| formula | symmetry | theory | result |
|---|---|---|---|
| Na2SbBr5 | C2 | the RPA on the volume (on PBEsol's orbitals) | RPA equilibrium volume 31.72 Å3/atom |
| Ba3Al2Ge3 | Fdd2 | r2SCAN | V/N 32 Å3/atom |
| FeRuOsGa | F-43m | r2SCAN | density ρ 13.03 g/cm³; crystal binding energy relative to isolated atoms 5.57 eV atom⁻¹; D(EF) 0.662 per eV per atom |
| Sc2NbC2 | P-3m1 | r2SCAN | ΔHf -0.7 eV atom⁻¹ |